Formula	System	Method	Remark	Smallest bonded O–Al distance [angstrom]	max. O-Al bond distance [angstrom]
fluorinated α-Al2O3(1-102), with 8.2 terminal F and 8.2 bridging F per nm²	surface O atom (bonded to 4 Al; 3.5 Å below the surface's top heavy atom; one of 10 alike)	r2SCAN+rVV10	the surface is metastable, as it has a lower form	1.84	2.16